Computed values

monoclinic PdCo2Pt5Ni2 [P2/m, #10] | r²SCAN+rVV10 | total magnetic moment per atom: 0.79 Bohr magnetons per atom